Within r2SCAN+rVV10 shifted to the HSE06 gap, CsNa2BSe3 (Pmmn) is found to have a RI (long-wavelength limit) of 2.00, an electronic dielectric constant of 4.02, a RI at 589 nm of 2.10, a zero-frequency electronic birefringence Δn(0) of 0.243, a double refraction for 589 nm light of 0.298 and an Abbe value of 14.

Within r2SCAN+rVV10 shifted to the HSE06 gap, monoclinic BaO₅Se₂ (C2/c) is found to have a RI (long-wavelength limit) of 1.93, an electronic dielectric constant of 3.72, a RI at 589 nm of 1.98, a zero-frequency electronic birefringence Δn(0) of 0.144, a double refraction for 589 nm light of 0.178 and an Abbe value of 25.

orthorhombic Cl₂S₄TaTl₅ (Amm2) was studied in r2SCAN+rVV10 shifted to the HSE06 gap, where its RI (long-wavelength limit) equals 2.41, its electronic dielectric constant equals 5.82, its RI at 589 nm equals 2.61, its zero-frequency electronic birefringence Δn(0) equals 0.114, its double refraction for 589 nm light equals 0.159 and its direct-transition absorption onset at α = 1 × 10⁴ cm⁻¹ equals 2.82 eV.

Within r2SCAN shifted to the HSE06 gap, monoclinic B₃GdLi₆O₉ (P2₁/c) is found to have a RI (long-wavelength limit) of 1.61, an electronic dielectric constant of 2.60, a RI at 589 nm of 1.63, a zero-frequency electronic birefringence Δn(0) of 0.053, a double refraction for 589 nm light of 0.054 and an Abbe value of 70.

triclinic RbPuSn₂Br₈ (rubidium plutonium tin bromide) (P1̄) was studied in r2SCAN+rVV10 shifted to the HSE06 gap, where its RI (long-wavelength limit) equals 1.91, its electronic dielectric constant equals 3.67, its RI at 589 nm equals 1.96, its zero-frequency electronic birefringence Δn(0) equals 0.069, its double refraction for 589 nm light equals 0.081 and its Abbe value equals 26.

rhombohedral Pr(HCO₂)₃ (R3m) was studied in r2SCAN shifted to the HSE06 gap, where its RI (long-wavelength limit) equals 1.69, its electronic dielectric constant equals 2.87, its RI at 589 nm equals 1.71, its zero-frequency electronic birefringence Δn(0) equals 0.014, its double refraction for 589 nm light equals 0.018 and its Abbe value equals 53.

Within r2SCAN shifted to the HSE06 gap with spin–orbit coupling, orthorhombic RbBi₂Cl₇ (rubidium bismuth chloride) (Cmmm) is found to have a RI (long-wavelength limit) of 2.18, an electronic dielectric constant of 4.76, a RI at 589 nm of 2.59, a zero-frequency electronic birefringence Δn(0) of 0.139, a double refraction for 589 nm light of 0.584 and a direct-transition absorption onset at α = 1 × 10⁴ cm⁻¹ of 2.16 eV.

Within r2SCAN shifted to the HSE06 gap, tetragonal La₂YbS₄ (lanthanum ytterbium sulfide) (I4̄2d) is found to have a RI (long-wavelength limit) of 2.70, an electronic dielectric constant of 7.29, a RI at 589 nm of 3.43, a zero-frequency electronic birefringence Δn(0) of 0.046, a double refraction for 589 nm light of 0.345 and a direct-transition absorption onset at α = 1 × 10⁴ cm⁻¹ of 1.76 eV.